Ca-doped monoclinic Hf₀.₂₅Zr₀.₇₅O₂ (P21/c) with Ca on 6.25% of cation sites and charge-compensating vacancies on 3.12% of O sites, stress-free, one quasi-random Zr23Hf7Ca2O62 cell; hybrid DFT (HSE06) (remark: not checked against measurements); calculated band gap (counting any defect levels): 5.3 eV
amorphous indium gallium oxide with an atomic In:Ga ratio of 1:2, O atom (bonded to 3 In and 1 Ga; 3.03 Å from the defect) at an O vacancy (charge +2; the missing O was bonded to 2 In and 1 Ga; nearest metals Ga at 2.2 Å, In at 2.5 Å, Ga at 2.5 Å, In at 2.9 Å and In at 3.5 Å); LAK on r2SCAN geometries (remark: such values missed their lab check; a learned potential made the glass); quadrupole coupling C_Q of ¹⁷O: 2.25 MHz
epitaxial Al₀.₂₅Ga₀.₇₅N constrained to the in-plane lattice of its GaN(0001) substrate, N atom (bonded to 1 Al at 1.89 Å and 3 Ga at 1.95 to 1.96 Å; 3.3 Å from the defect's centre; 4.1 Å into the Al0.25Ga0.75N from the interface at the N face (000-1) of GaN) at an N vacancy (charge 0; spin moment 1 μB; 4.1 Å into the Al0.25Ga0.75N from the interface at the N face (000-1) of GaN) in a stack; PBEsol ΔSCF on HSE06 geometries (remark: atoms' shifts narrowly missed their lab check; one small model of the interface; the alloy is an ordered stand-in); initial-state part of the N 1s shift (relative to the same atom without the defect): 0.00 eV; final-state (screening) part of the N 1s shift (relative to the same atom without the defect): -0.17 eV
cubic rocksalt (B1) AlN with lithium and phosphorus substituting 8.33% and 8.33% of the cations, respectively, stress-free, one quasi-random Al40Li4P4N48 cell; r2SCAN+rVV10; volume per cation site: 16.27 Å³
N_O with added H near the a-Al₂O₃/a-InGaZnO₄ interface, 6.6 Å into the amorphous InGaZnO4 from interface 2; HISS (remark: one site in one model; a metastable level in HSE06; the passivant doesn't stay bonded at the defect; includes a wider rearrangement of the stack; an unsure charge correction; its depth differs with its charge; the same calculation in HSE06 missed its lab check); transition level above valence band of amorphous InGaZnO4 (+3/+2): 1.20 eV
amorphous SiO2 with 4.1 OH per nm², band of the O-H stretch of hydrogen-bonded OH bonded to Si (the lower in wavenumber of 2 such; one mode per cell) at the reacting site after the step O-H* + O-Hf(OH)3* → (O)2Hf(OH)2* + H2O (earlier: HfCl4 binds at O-H and loses Cl as HCl, then H2O replaces the grafted group's Cl with OH, releasing HCl (three times)), 1.5 nm² cell; rev-vdW-DF2 (remark: one small patch, and a learned potential made the glass; the product may have lower forms); mean length of the stretching bonds: 0.999 Å
the transition state of the gas-phase protolysis SiBr3F + HF → SiBr2F2 + HBr, singlet path; ωB97X-D3(BJ); magnitude of the imaginary frequency: 245 cm-1; total Hirshfeld charge on the first reactant's atoms: -0.11 e
Al(CH₃)₃(a) → Al(CH₃)₂(a) + CH₃(a) on Al-terminated RuAl(100) with 11.2 adsorbed CO per nm², 1.07 nm² cell; harmonic transition-state theory on RPBE//rev-vdW-DF2 (remark: the layer rearranges into a higher form than its reference, and a lower one may exist; an adsorbed state may be short-lived; the surface itself rearranges; the path may rise further; only an estimate, as no saddle converged); log10 of the backward rate constant in s⁻¹ (300 °C, per site at unit coverages): -7.9
Si(111), with one Cl on each top Si atom, etch step (*Si)3SiCl + H(g) → (*Si)2SiHCl + *Si• (H• breaking the Si-Si back bond), 1.15 nm² cell; transition-state theory on HSE06-D3(BJ)//r2SCAN+rVV10 (remark: this method missed its lab check on barriers; semilocal DFT tends to lower or remove radicals' barriers; the saddle may be that of another motion); log10 of the rate of crossing the barrier in s⁻¹ (from the gas at 1 Torr, per free site, 25 °C): -0.1; log10 of the rate of crossing the barrier in s⁻¹ (from the gas at 1 Torr, per free site, 250 °C): 2.1; log10 of the rate of crossing the barrier in s⁻¹ (from the gas at 1 Torr, per free site, 600 °C): 3.3
alpha-quartz GeO2 (P3121), Si on Ge's site next to Si on Ge's site, charge 0, C1 symmetry, local vibrational mode: the 14th highest of 16, in a phonon gap; DFT (r2SCAN) (remark: its lab check passed, but had no case like this); isotope shift of the harmonic wavenumber (³⁰Si in place of ²⁸Si at both of the defect's Si): -2.2 cm-1
wurtzite AlN, lithium replacing aluminum complexed with boron replacing aluminum, charge -1, C1 symmetry, atom: the defect's Li, with 4 N as neighbours; DFT (r2SCAN) (remark: further local modes may be missing); on-site force constant (stiffest axis, with all other atoms held): 7.76 eV/Å²; on-site force constant (middle axis, with all other atoms held): 6.70 eV/Å²; on-site force constant (softest axis, with all other atoms held): 3.33 eV/Å²
F-43m AlSb host with carbon incorporated at 3.12% of the aluminum lattice positions (5.4×10²⁰ cm⁻³), periodic array of neutral dopants, at the undoped r2SCAN+rVV10 lattice, no spin-orbit coupling; TASK on r2SCAN geometries (remark: not checked against measurements); shift on doping of the lowest level into which the conduction band edge splits (majority spin): -0.095 eV; spectral weight of the lowest level into which the conduction band edge splits (majority spin): 59 %; shift on doping of the second-lowest level into which the conduction band edge splits (majority spin): 0.150 eV; spectral weight of the second-lowest level into which the conduction band edge splits (majority spin): 33 %
InAlP2 (P-4m2), Pd on In's site, with the pure elements as reservoirs; hybrid DFT (HSE06) (remark: a hybrid suits this metal reservoir poorly; not checked against measurements); formation energy with Fermi level in mid gap: 1.58 eV; most stable charge with Fermi level in mid gap: -1 e; formation energy with Fermi level at valence band top (charge +1): 1.54 eV; formation energy with Fermi level at valence band top (charge 0): 1.84 eV; formation energy with Fermi level at valence band top (charge -1): 2.71 eV; formation energy with Fermi level at valence band top (charge -2): 4.23 eV
gaseous CoCp(CO)(thf), name: carbonyl(cyclopentadienyl)(tetrahydrofuran)cobalt; B2GP-PLYP-D3(BJ)//ωB97X-D3(BJ) (remark: the singlet is spin-contaminated, so the true gap may differ much; a ground state's spin is unsure; spin-contaminated); electronic energy of the singlet relative to the triplet: -0.58 eV
ZrCl₄ + GeH₃ → ZrCl₃ + GeH₃Cl (abstraction, gas phase); transition-state theory with Eckart tunneling on r2SCAN-D4//ωB97X-D3(BJ) (remark: not checked against measurements); log10 of the rate constant in cm³ molecule⁻¹ s⁻¹ (100 °C, high-pressure limit): -20.8; log10 of the rate constant in cm³ molecule⁻¹ s⁻¹ (200 °C, high-pressure limit): -19.1; log10 of the rate constant in cm³ molecule⁻¹ s⁻¹ (300 °C, high-pressure limit): -18.0; log10 of the rate constant in cm³ molecule⁻¹ s⁻¹ (400 °C, high-pressure limit): -17.2
Al vacancy near the interface of Si₃N₄ on the polar faces of Al₀.₂₅Ga₀.₇₅N, 5.8 Å into the Al0.25Ga0.75N from interface 1, the metal face, (0001), of Al0.25Ga0.75N against Si3N4, at a site bonded to 4 N; TASK (remark: one site in one model; the same calculation in HSE06 missed its lab check); transition level above valence band of Al0.25Ga0.75N (0/-1): 1.01 eV; transition level above valence band of Al0.25Ga0.75N (-1/-2): 1.42 eV; transition level above valence band of Al0.25Ga0.75N (-2/-3): 1.86 eV
Al₂O₃/GaN(0001) stack, interstitial H (charge +1; 1.3 Å into the GaN from the interface at the Ga face (0001) of GaN; nearest its centre are H at 0.0 Å, N at 1.0 Å and Ga at 2.1 Å) in a stack; PBEsol on HSE06 geometries (remark: atoms' shifts narrowly missed their lab check; one small model of the interface; the glass has partly ordered); initial-state N 1s binding-energy shift caused by the defect (one atom 3.4 Å from the defect's centre): 0.33 eV; initial-state Ga 2p binding-energy shift caused by the defect (mean over 2 atoms 3.4 Å from the defect's centre): 0.36 eV; initial-state O 1s binding-energy shift caused by the defect (one atom 3.4 Å from the defect's centre): 0.40 eV
SiGe:O (F-43m, [O] = 1.5×10²¹ cm⁻³, 6.25% of the Si sublattice), ordered alloy, periodic array of neutral dopants, at the undoped r2SCAN lattice, site symmetry mm2, no spin-orbit coupling; TASK on r2SCAN geometries (remark: not checked against measurements; the host is distorted throughout the cell; another form is close in energy, and other methods may prefer it; one dopant per cell can't show mixed charge states); number of free carriers per dopant in the host's bands: 0.00
anatase (O₂Ti), nitrogen replacing oxygen complexed with nitrogen replacing oxygen, charge -1, spin 1/2, about C1 symmetry, nucleus: O with 3 Ti at 1.92 to 2.00 Å, 2.75 Å from the atom with the most spin; r2SCAN on HSE06 geometries (remark: this charge is never the stable one); quadrupole coupling eQVzz/h of ¹⁷O: -0.78 MHz; net spin on the atom (in its Voronoi cell): 0.038 electrons
amorphous In-Ga-Zn-O (In:Ga:Zn = 1:1:2), O atom (neighbours Ga at 1.87 Å (which has 3 O), Zn at 1.90 Å (4 O), In at 2.06 Å (6 O); 2.95 Å from the defect) at an O vacancy with one H 2.1 Å away (charge -1; as H on metal; the missing O was bonded to 1 Ga and 3 Zn; the metals nearest to the vacant site are Ga at 1.5 Å, Zn at 1.7 Å, Zn at 1.8 Å, Zn at 2.0 Å and Zn at 3.3 Å); LAK on r2SCAN geometries (remark: such values missed their lab check; a learned potential made the glass; it may ionize in a larger cell; metals trap two of the electrons, and in HSE06 such forms are almost never as stable as charge +1); quadrupole coupling C_Q of ¹⁷O: 3.88 MHz; field-gradient asymmetry η: 0.28
the reaction cyclo[CH(SiH)CHCHCHCH]* → cyclo[CH(Si)CHCHCHCH]* + H* on Mo/Si-terminated tetragonal MoSi2(110); optB88-vdW//rev-vdW-DF2 (remark: not checked against measurements); reaction energy (each species adsorbed separately): 0.31 eV
MoOCl₃(ads) → MoCl₃(ads) + O(ads) on Mo(110) at an Al precoverage of 14.3 nm⁻², 1.12 nm² cell; RPBE//rev-vdW-DF2 (remark: it may split as it lands; further bonds break past the saddle); activation barrier from the adsorbed reactant: 0.38 eV
beta-Si3N4 (P63/m), Ge on Si's site next to Mg on Si's site, charge -1, spin 1/2, about Cs symmetry; hybrid DFT (HSE06); net spin on all the Ge atoms: 0.00 electrons; net spin on all the Mg atoms: 0.00 electrons; net spin on all the N atoms: 1.00 electrons; net spin on all the Si atoms: 0.00 electrons
monoclinic ZrO2 (P21/c), Cl on O's site next to La on Zr's site, charge +1, spin 1/2, on the O site with 3 Zr at a mean 2.09 Å, about C1 symmetry, nucleus: O with 3 Zr at 2.22 to 2.32 Å and 1 Cl at 2.35 Å, with the most spin; r2SCAN on HSE06 geometries (remark: this charge is never the stable one); quadrupole coupling eQVzz/h of ¹⁷O: -11.5 MHz; net spin on the atom (in its Voronoi cell): 0.699 electrons